PET-OMat-S (machine-learned potential) gives Y4Sc2InBN8 (space group Pm) a ΔH_f of -1.34 eV/atom.

PET-OMat-S (machine-learned potential) predicts that MgCdSSe (space group No. 160) (-2.4% [0001] uniaxial strain) has a lowest optical phonon frequency at Γ (imaginary shown as negative) of 46.73 cm⁻¹.

GLLB-SC predicts that Sr2TiSnO6 (space group No. 87) (under biaxial strain of -4.5% in the (100) plane) (remark: doubtful) has a directionally averaged hole effective mass (harmonic mean) of 1.389 m₀.

CHGNet 0.3.0 (machine-learned potential) gives In2Al3N5 (space group No. 166) a volume per atom of 10.3 Å^3/atom.